First-principles data

When RbKPdBr4 in Pmmm (+3.38% shear strain between [001] and [100]) is calculated with r2SCANh, the calculated energy band gap is 2.3 eV.

We ran GGA-PBEsol on LuLiSTe in R$\bar{3}$m and found that its calculated energy band gap is 1.8 eV.

We ran r²SCAN on Sc$_4$AsP$_2$Te in Cmmm and found that its calculated energy band gap is 0.0 eV.

When Nb$_6$PtGa in Pm$\bar{3}$ (constrained to the Mo$_6$PtGa lattice) is calculated with HSE, the calculated energy band gap is 0.0 eV.

When Nb$_3$VC$_2$N$_2$ in R$\bar{3}$m is calculated with MS-B86bl, the calculated energy band gap is 0.0 eV.

We ran HSE on InGa2Al in R-3m and found that its calculated energy band gap is 0.0 eV.

When GaGeAs in R$\bar{3}$m (constrained to the GaGeSb lattice) is calculated with r2SCAN+SOC, the calculated energy band gap is 0.0 eV.

When cristobalite-type PNO in I2$_1$2$_1$2$_1$ is calculated with DD-r2SCANH, the calculated energy band gap is 8.5 eV.

We ran r²SCAN on CaCu$_2$SiP in I4mm and found that its calculated energy band gap is 0.0 eV.

We ran HSE12s on ZrNbV4 in F-43m and found that its calculated energy band gap is 0.0 eV.

When Zr$_3$SnO$_8$ in P$\bar{4}$3m is calculated with revTPSS, the calculated energy band gap is 3.9 eV.

When AgCu$_5$ in P$\bar{6}$2m is calculated with HSE, the calculated energy band gap is 0.0 eV.